Simulation summary

| Compound | System | Functional | Bader charge of the Zn atom [e] | Outward displacement Δz of the zinc atom [Å] | Shortest Zn-surface bond distance, d$_{min}$ [Å] | N$_{b}$(Zn–surface), remaining |
|---|---|---|---|---|---|---|
| δ-phase ZnCl$_{2}$(100) | top Zn atom (originally bonded to 4 Cl) carrying 1 I (the surface has 1 Cl fewer), 1.82 nm² cell | r2SCAN+rVV10 | 1.09 | 0.08 | 2.27 | 3 |